Simulation summary

Within r2SCAN, an O atom (bonded to 1 In, 1 Ga and 2 Zn; 3.78 Å from the defect) at an O vacancy holding one H (charge -1; as H on metal; the missing O was bonded to 1 In, 1 Ga and 2 Zn; nearest metals Ga at 1.7 Å, Zn at 1.9 Å, In at 2.4 Å, Zn at 2.5 Å and Ga at 3.5 Å) in amorphous InGaZnO4 (cooled at 3 K/ps) (remark: such values missed their lab check; a learned potential made the glass; it may ionize in a larger cell; metals trap two of the electrons, and in HSE06 such forms are almost never as stable as charge +1) is found to have a ¹⁷O NMR quadrupolar coupling parameter C_Q of 2.41 MHz and a η (EFG) of 0.80.